Simulation summary

| crystal | symmetry | method | computed band gap E_g [eV] |
|---|---|---|---|
| trigonal Ge1 Si2 Sn1 | P3m1 | DFT-HSE06 | 0.24 |